Sc2SiTe [R-3m], (10-10) surface, 4.5 Å film / HSE06 (remark: doubtful: it includes the strain energy of another functional's geometry) / surface energy: 1.03 J m⁻²
Ir3Cu4Al3 [P2/m], (100) surface, 16.9 Å film / HSE06 / workfunction: 4.55 eV